Q: What does DFT (r2SCAN) give for Cs₂MoOBr₅ (space group #107)?
A: The electron effective mass m* is 1.75 mₑ.

Q: What does DFT (r2SCAN) give for CrRh₅ (space group #123) (uniaxial strain ∥ [100]: -2.4%)?
A: The near-Fermi-level density of states (DOS, window half-width ≈ 0.2 eV) is 1.081 states/eV per atom, the ΔE vs. the undeformed cell is 11.75 meV/atom and the uniaxial stress σ (positive in tension) is -12.02 GPa.

Q: What does PBEsol+DMFT give for VMn₃Pd₁₂ (space group #123)?
A: The maximum long-time d-shell magnetic moment in the paramagnetic phase is 4.144 μ_B and the instantaneous d-shell moment (maximum over sites) is 4.220 μ_B.

Q: What does DFT (r2SCAN) give for CsNa₂Bi (space group #225) (keeping the CsNa₂Sb lattice)?
A: The hole conductivity effective mass (directional harmonic mean) is 0.195 mₑ, the shear modulus (VRH average) is 11.72 GPa, the E_Hill is 29.69 GPa, the elastic stiffness c11 is 43.67 GPa and the elastic stiffness c12 is 9.89 GPa.